compound & space group & system & theory & remark & result \\
\hline
RbNaMg2P2 & P4mm & - & TPSS & - & calculated smallest direct gap 1.430 eV \\
HfSi3C4 & R3m & - & DFT-HSE06 & - & calculated smallest direct gap 2.162 eV; hole mass (harmonic mean over directions) 0.627 m_e \\
B4P2AsSb & R3m & at 3 GPa & DFT-HSE06 & - & calculated smallest direct gap 2.451 eV \\
LaAgCdSb2 & P3m1 & - & DFT-HSE06 & - & calculated smallest direct gap 1.004 eV; hole mass (harmonic mean over directions) 0.144 m_e \\
Sc2InGaO6 & P-3m1 & -3% uniaxial strain parallel to [0001] & SG4 & - & calculated smallest direct gap 2.099 eV \\
Ag2SbAlSe4 & I-4 & - & DFT-HSE06 & - & calculated smallest direct gap 1.855 eV; hole mass (harmonic mean over directions) 0.605 m_e; elastic constant C11 55.18 GPa; elastic constant C12 42.52 GPa; elastic constant C13 42.70 GPa; elastic constant C33 58.36 GPa \\
YAsO3 & R3m & - & DD-PBE0 & - & calculated smallest direct gap 6.812 eV \\
Cd3HgS2Se2 & P3m1 & - & DFT-PBEsol & doubtful: the gap is so narrow that the bands may be crossed or inverted & calculated smallest direct gap 0.051 eV \\